compound  space group  theory  hole mass (harmonic mean over directions) [m_e]
Mg3Cd2ZnO6  Amm2  rVV10  2.156